Simulation summary

At the r2SCAN+rVV10 level, tricarbonyl(trimethylenemethane)ruthenium adsorbed on a full inhibitor layer of (dimethylamino)dimethyl(octyl)silane (bound by SiMe2(nOct)(NMe2) → SiC12H28N* + ½ H2; 1.1 per nm²) on bare (100) face of TiN (lateral cell area: 1.78 nm²) shows a shortest carbon–hydrogen distance, from the molecule to an inhibitor of 2.57 Å, a h(Ru) of the precursor above the uppermost heavy atom of the unperturbed layer of 1.5 Å and a q_Bader of the adsorbed molecule of -0.02 e.

According to r2SCAN+rVV10, Si(NCO)4 adsorbed on a full inhibitor layer of butanethiol (bound by BuSH → C4H9S* + ½ H2; 6.1 per nm²), less one molecule per cell, on bare Cu(111) (1.48 nm² cell) has a shortest carbon–hydrogen distance, from the molecule to an inhibitor of 2.63 Å, a h(Si) of the precursor above the uppermost heavy atom of the unperturbed layer of 0.7 Å and a q_Bader of the adsorbed molecule of -0.04 e.

At the r2SCAN+rVV10 level, bis(tert-butylimido)bis(dimethylamido)molybdenum adsorbed on a full inhibitor layer of butanethiol (bound by BuSH → C4H9S* + ½ H2; 6.1 per nm²), less one molecule per cell, on W (110), bare (lateral cell area: 1.48 nm²) (remark: the reference layer relaxed to a lower form) shows a shortest carbon–hydrogen distance, from the molecule to an inhibitor of 2.71 Å, a h(Mo) of the precursor above the uppermost heavy atom of the unperturbed layer of 3.7 Å and a q_Bader of the adsorbed molecule of 0.01 e.

According to r2SCAN+rVV10, bis(cyclopentadienyl)cobalt adsorbed on a full inhibitor layer of butanethiol (bound by BuSH → C4H9S* + ½ H2; 5.7 per nm²), less one molecule per cell, on bare Ru(0001) (1.57 nm² cell) has a shortest carbon–hydrogen distance, from the molecule to an inhibitor of 2.75 Å, a h(Co) of the precursor above the uppermost heavy atom of the unperturbed layer of 2.3 Å and a q_Bader of the adsorbed molecule of 0.03 e.